Computed values

Within r2SCAN+rVV10, the etch step (*Si)SiCl3 + Cl2(g) → *SiCl + SiCl4(g) (Cl2 breaking the last Si-Si back bond; once the site has reacted with 2 HCl) on Si(111), with one H on each top Si atom (1.15 nm² cell) is found to have a zero-point correction to the reaction energy (from the separated reactants to the separated products) of 0.03 eV.
The ligand transfer F* + AlCl(CH3)2 → Cl* + AlF(CH3)2, which hands Cl to a top Hf atom (originally bonded to 5 F and 3 O) on fluorinated m-HfO2(-111), F areal density 18.3 × 10¹⁴ cm⁻² (1.31 nm² cell) was studied in r2SCAN+rVV10 (remark: the ligand ends on another atom; the starting site has a lower form; the surface is metastable, as it has a lower form), where its zero-point correction to the reaction energy (from the separated reactants to the separated products) equals -0.01 eV.
Within r2SCAN+rVV10, the reaction Br* + H* → HBr(g) (recombinative desorption) at two top atoms that surface each other across a trough (Ge-Br and Ge-H) on Si(110) surface with all other surface sites capped by H (1.25 nm² cell) is found to have a zero-point correction to the reaction energy (to the separated products) of -0.08 eV.
Within r2SCAN+rVV10, the reaction H2O(g) → OH* + H* (dissociative adsorption; OH goes to the Ga atom and H to the N atom) at two bonded surface atoms (bare Ga and bare N) on adsorbate-free GaN(10-10) (1.32 nm² cell) is found to have a zero-point correction to the reaction energy (from the separated reactants to the product) of 0.11 eV.
Within r2SCAN+rVV10, the reaction GeCl2(g) → GeCl2* (addition to dangling bonds; the Ge atom bridges the two sites) at the two atoms of one dimer (bare Ge and bare Ge) on H/Ge(001)-(2×1), H-covered everywhere but the reaction site (2.56 nm² cell) is found to have a zero-point correction to the reaction energy (from the separated reactants to the product) of 0.04 eV.
Within r2SCAN+rVV10, the reaction 2 Bi (top layer) → Bi2(g) + a dimer vacancy (desorption of a group V dimer) at the two atoms of one dimer (bare Bi and bare Bi) on clean Bi-terminated Ge(001)-(2×1) (2.56 nm² cell) (remark: for the first to leave a perfect terrace) is found to have a zero-point correction to the reaction energy (to the separated products) of -0.05 eV.
Within r2SCAN+rVV10, the reaction Cl* + H* → HCl(g) (recombinative desorption) at neighbouring atoms of two dimers in one row (Si-Cl and Si-H) on otherwise clean Si(001)-2×1 with one As atom substituted at the nearest equivalent top-layer site that is not bonded to the site (2.36 nm² cell) is found to have a zero-point correction to the reaction energy (to the separated products) of -0.08 eV.
Within r2SCAN+rVV10, the etch step HCl(g) → Cl (on 3 W) + H (on 3 W) (HCl breaking its H-Cl bond) on bare W(110) surface (1.13 nm² cell) is found to have a zero-point correction to the reaction energy (from the separated reactants to the product) of 0.03 eV.